Ta on Ga's site in beta-Ga2O3 in C2/m (octahedral Ga site, charge +2) was studied in PBEsol, where its d(Ta–O) for the 5th–6th nearest O atoms equals 2.08 angstrom and its radial spring constant between tantalum and the 5th to 6th closest oxygen atoms equals 4.2 eV/Å².
Within r2SCAN, Ta on Hf's site in monoclinic HfO2 in P21/c (charge +1) is found to have a Ta–O distance (4th nearest O atom) of 2.07 angstrom, a k_stretch(Ta–O) for the 4th nearest O of 4.6 eV/Å², a Ta–O distance (5th nearest O atom) of 2.08 angstrom, a k_stretch(Ta–O) for the 5th nearest O of 5.1 eV/Å², a Ta–O distance (6th nearest O atom) of 2.18 angstrom and a k_stretch(Ta–O) for the 6th nearest O of 1.4 eV/Å².